DFT results

| Compound | Symmetry | System | Method | Result |
|---|---|---|---|---|
| trigonal S2 Se2 Ta1 W1 | P3m1 | neutral V_Ta, 24-atom cell | PBE+D3(BJ) | DOS near EF (about ±0.4 eV) 0.261 states/eV per atom |
| monoclinic CoPtNi2Si4 (cobalt platinum nickel silicide) | Pm | - | DFT-LDA | DOS near EF (about ±0.4 eV) 0.297 states/eV per atom |
| rock-salt YAs | Fm-3m | Sb substituting for As, 1 in 16 | r2SCAN meta-GGA | DOS near EF (about ±0.4 eV) 0.080 states/eV per atom |
| NiAs-type chromium monotelluride | - | (11-20) surface plane, 8.1 Å film | r2SCAN meta-GGA | DOS near EF (about ±0.4 eV) 0.362 states/eV per atom; spin polarization near EF 84.19 %; highest spin moment of any atom 3.709 μ_B |